Crystal	System	Method	Remark	Mean F-La ICOHP (added F bonded to 4 La, with at least one of those over 0.6 Å above it) [eV]	Mean F-La bond order ICOBI (added F bonded to 4 La, with at least one of those over 0.6 Å above it)
rearranged fluorinated h-La₂O₃(0001) (with F) with 1.7 nm⁻² of O each swapped for 2 F	periodic surface cell, 1.20 nm² in area	r2SCAN+rVV10	from a provisional projection	-2.20	0.23